Q: What does r2SCAN meta-GGA give for Ag on Hf's site in monoclinic HfO2 (P21/c) (in its lowest form at each charge) (remark: the supercell may bias an open shell's anisotropy; not checked against measurements)?
A: The lowest principal value of the defect elastic dipole, q = -2, Fermi energy at the valence-band maximum (expansion positive) is 4.5 eV, the intermediate principal value of the elastic dipole tensor (positive = expansive) for charge state -2, Fermi level at the VBM is 10.3 eV and the maximum principal elastic dipole, charge -2, E_F − E_VBM = 0 (positive for expansion) is 16.3 eV.